Simulation summary

CdCsN2Y in P-4m2 by LDA -> formation energy -0.59 eV/atom